First-principles data

COS/monolayer MoS2, freestanding, coverage 0.72 per nm², intact by r²SCAN+rVV10 (remark: not checked against measurements) → adsorption energy, negative when adsorption is favourable -0.21 eV
amorphous HfO2 with 6.7 OH per nm², tetrakis(dimethylamido)hafnium adsorbed on a full inhibitor layer of 1,2,4-triazole (bound by triazole + OH* → C2H2N3* + H2O; 4.2 per nm²), less one molecule per cell,, 1.19 nm² cell by optB88-vdW//r²SCAN+rVV10 (remark: not checked against measurements; one patch of a glass that a learned potential made) → adsorption energy for molecular (undissociated) adsorption, negative if favorable -1.36 eV